First-principles data

bare Ru(0001), reaction CoCp(CO)2 → Co(C5H5)(CO)* + CO* (CoCp(CO)2 = dicarbonyl(cyclopentadienyl)cobalt) at a full inhibitor layer of aniline (bound by aniline → C6H6N* + ½ H2; 1.9 per nm²), 1.57 nm² cell, gas at 10 Pa by transition-state theory on optB88-vdW//r2SCAN+rVV10 (remark: not checked against measurements; its electronic state is in doubt; with estimated vibrations) -> k_B T² d ln k/dT for the reaction from the adsorbed state at 250 °C 0.32 eV, log10 of the first-order rate constant for reaction of the adsorbed species, in s⁻¹, at 250 °C 10.0, log10 of the reverse rate constant in s⁻¹ at 250 °C 4.1, log10 of the gross forward rate per site in s⁻¹ at 250 °C, not corrected for the reverse reaction 4.2
(benzene)(1,3-cyclohexadiene)ruthenium adsorbed on bare RuAl(110), coverage 1.00 per nm², intact by r2SCAN+rVV10 (remark: partly dissociated, with a bond stretched by over 18%; at best metastable, as a reacted form is lower in r2SCAN+rVV10) -> largest adsorption-induced change in C-C bond length 0.066 angstrom